At the r2SCAN+rVV10 level, initially clean monoclinic ZrO2(-111) with 5.3 O per nm² each replaced by 2 Cl (in-plane supercell area: 1.33 nm2) (remark: a rebuilt layer, which a real surface needn't reach) shows a number of cleaved back bonds in the supercell of 1.

According to r2SCAN+rVV10, Si0.5Ge0.5(100)-(2×1), one H on each dimer atom, with 1.6 H nm⁻² subsequently substituted by I (in-plane supercell area: 1.23 nm2) (remark: one random arrangement of the alloy) has a number of cleaved back bonds in the supercell of 0.0.

At the r2SCAN+rVV10 level, initially bare Pt(110), after adsorbing 1.1 Cl per nm² (0.87 nm² cell) (remark: its electronic state is in doubt; r2SCAN+rVV10's magnetism here may be an artefact) shows a number of cleaved back bonds in the supercell of 0.0.

At the r2SCAN+rVV10 level, initially clean Ru(0001) after adsorption of 5.3 N atoms per nm² (in-plane supercell area: 0.76 nm2) shows a number of cleaved back bonds in the supercell of 0.0.

At the r2SCAN+rVV10 level, initially clean Cu(111) after adsorption of 4.6 O atoms per nm² (in-plane supercell area: 0.66 nm2) shows a number of cleaved back bonds in the supercell of 0.0.

At the r2SCAN+rVV10 level, hydroxylated anatase TiO2(001) (4.7 terminal OH nm⁻²) after exchange of 3.1 OH nm⁻² for Cl (in-plane supercell area: 1.28 nm2) shows a number of cleaved back bonds in the supercell of 0.0.

According to r2SCAN+rVV10, initially clean Al(110) after adsorption of 1.1 F atoms per nm² (in-plane supercell area: 0.90 nm2) has a number of cleaved back bonds in the supercell of 0.0.

At the r2SCAN+rVV10 level, Si(100)-(2×1), with one OH and one H on each dimer, and every OH on the same side of the row, after replacing 0.8 OH per nm² by Cl (1.18 nm² cell) shows a number of cleaved back bonds in the supercell of 0.0.